DFT results

Q: What does transition-state theory on ωB97M-V//r²SCAN+rVV10 give for bis(ethylbenzene)molybdenum adsorbed on amorphous SiO2 with 4.1 OH per nm² (1.45 nm² cell, gas at 10 Pa) (remark: not checked against measurements; one patch of a glass that a learned potential made; the slab has a lower form)?
A: The log10 of the fractional coverage of physisorbed or chemisorbed intact molecules in equilibrium with the gas at 250 °C, not counting reactions is -2.7.

Q: What does r²SCAN+rVV10 give for Si-doped wurtzite Al$_{0.75}$Sc$_{0.25}$N with Si on 6.25% of cation sites and charge-compensating vacancies on 2.08% of cation sites ((0001) layer biaxially strained by -3%, one quasi-random Al$_{32}$Sc$_{12}$Si$_{3}$N$_{48}$ structure, one polar domain) (remark: this method missed its lab check)?
A: The clamped-film piezoelectric coefficient d$_{33}$,f along the film normal is 4.55 pm/V.